Calculated properties

* reduced-density amorphous InGaZnO4 (ρ = 5.53 g cm⁻³), O atom (neighbours Ga at 1.83 Å (which has 4 O), In at 2.13 Å (5 O), In at 2.13 Å (5 O)), no defects, quench #4: DFT (r2SCAN) (remark: not checked against measurements; a learned potential made the glass) initial-state O 1s binding energy relative to the average for oxygen in the defect-free film -0.38 eV